Computed values

We ran r²SCAN on orthorhombic Sc₂AlSe (space group Cmcm, #63) and found that its bulk modulus is 80 GPa.
We ran r2SCAN+rVV10 on NH3BH3 (space group Cmc21) and found that its net moment is 0.00 μB/atom.
We ran r²SCAN on the (021) surface of Ca8Al8O19 (space group Cm) (remark: may be polar) and found that its surface energy is 1.54 J/m2.
We ran r²SCAN on Sc2Ni4Ga3 (space group Cmce) and found that its volume is 14.2 Å³/atom.
When Sc2O2S (space group P63/mmc) is calculated with r²SCAN, the bulk modulus is 151 GPa.
We ran r²SCAN on the (210) surface of SmPdSn (space group Pnma) and found that its work function is 3.52 eV.
We ran r²SCAN on monoclinic InGa₂AlO₆(201̄) (space group Cm, #8) and found that its surface energy is 1.04 J/m2.
We ran r²SCAN on the (13-1) surface of W2Al3Ge (space group C2) and found that its surface energy is 1.91 J/m2.
When In3AlN4 (space group Cm) is calculated with HSE06, the volume is 14.1 Å³/atom.
When kotoite-type Mn₃(BO₃)₂ is calculated with r2SCAN+U, the energy of formation is -2.36 eV/atom.
When monoclinic Ti₂Si₂O₇ (space group C2/m, #12) is calculated with r²SCAN, the net moment is 0.00 μB/atom.
We ran HSE06+D3 on hexagonal ordered InTe₀.₅Se₀.₅ (space group P6̄m2, #187) and found that its calculated band gap is 0.71 eV.
When the point defect Fᵢ in ZB InAs is calculated with a hydrogen-like model (on r2SCAN+rVV10's band mass) (remark: a hydrogen-like estimate), the defect's acceptor level, above the valence-band top is 0.02 eV and the defect's deepest level, from the nearer band edge is 0.02 eV.
We ran r²SCAN on trigonal Mo₂Ga₂C(0001) (space group P3̄m1, #164) and found that its surface energy is 1.07 J/m2.
We ran r²SCAN on monoclinic MnFe₃Ni₆ (space group P2₁/m, #11) and found that its shear modulus is 88 GPa and its Young's modulus is 228 GPa.
When rhombohedral RbPt₂Te₃ (space group R3̄m, #166) is calculated with r2SCAN+rVV10, the volume is 30.6 Å³/atom.
When a neutral Y vacancy in YFe2Ga (space group Pmma) (Y-rich) is calculated with r²SCAN, the defect formation energy is 3.27 eV.
We ran r2SCAN+rVV10 on the (103) surface of SrAg2Sn2 (space group I4/mmm) and found that its work function is 3.91 eV.
We ran r²SCAN on monoclinic PbZr₂TiO₈ (space group P2, #3) and found that its net moment is 0.00 μB/atom.
When Hf₂AlN MAX phase (space group P6₃/mmc, #194) is calculated with r²SCAN, the energy of formation is -1.17 eV/atom.
We ran r²SCAN on orthorhombic Rb₂CuF₅ (space group Pnma, #62) and found that its calculated band gap is 1.81 eV.
We ran r2SCAN+rVV10 on PbMgCdO4 (space group Imma) and found that its volume is 13.3 Å³/atom.
When monoclinic ZnInGeAs₃(010) (space group Cm, #8) is calculated with r²SCAN (remark: on (010), next to As and Ge), the barrier to splitting adsorbed H2 in r2SCAN is 0.75 eV, the barrier to splitting gaseous H2 in r2SCAN is 0.694 eV, the energy of H2's fragments side by side in r2SCAN is -0.69 eV and the transition-state energy for splitting H2 in r2SCAN is 0.69 eV.
We ran r2SCAN+rVV10 on tetragonal ScPt₆Sb (space group P4/mmm, #123) and found that its bulk modulus is 224 GPa.